DFT results

| crystal | space group | case | method | result |
|---|---|---|---|---|
| Pd$_{3}$La$_{2}$MgAs$_{4}$ | P$\bar{4}$m2 | neutral La vacancy ($\mathrm{V_{La}}$), 40-atom cell | r2SCAN+SOC | density of states within about 0.4 eV of the Fermi energy 0.347 states/eV per atom |
| NbWS3Te | Pmm2 | Fe substituting for W (6-fold site), 12.5% Fe | HISS | density of states within about 0.4 eV of the Fermi energy 0.199 states/eV per atom |
| IrBa$_{2}$O$_{6}$ | Fm$\bar{3}$m | neutral Ba vacancy ($\mathrm{V_{Ba}}$), 72-atom cell | PBEsol | density of states within about 0.4 eV of the Fermi energy 0.534 states/eV per atom |
| Al$_{2}$Co$_{3}$Hf | P$\bar{3}$m1 | - | HSE06 | density of states within about 0.4 eV of the Fermi energy 0.375 states/eV per atom; degree of spin polarisation around E$_{F}$ -3.26 %; maximum site-projected spin moment 1.144 Bohr magnetons |
| GaZn$_{3}$Ni$_{3}$ | R$\bar{3}$m | Ga-site Si ($\mathrm{Si_{Ga}}$), 1 in 4 | SCAN+rVV10 | density of states within about 0.4 eV of the Fermi energy 0.440 states/eV per atom |
| Ga$_{5}$Sr$_{6}$N | R$\bar{3}$c | - | r2SCAN+D3(BJ) | density of states within about 0.4 eV of the Fermi energy 0.403 states/eV per atom |
| Ac3La | Pm-3m | - | PBEsol | density of states within about 0.4 eV of the Fermi energy 1.592 states/eV per atom; G$_{VRH}$ 18.65 GPa; aggregate Young's modulus Y (VRH) 45.28 GPa; alloy formation energy referenced to the Fm$\bar{3}$m phases of actinium and lanthanum 7.725 meV per atom; Poisson's ratio (Voigt–Reuss–Hill average) 0.214; longitudinal sound speed in the polycrystalline material 2.452 km/s |
| AlB2-type NbB2 | P6/mmm | Pd substituting for Nb, 1 in 8 | OFR2 | density of states within about 0.4 eV of the Fermi energy 0.307 states/eV per atom |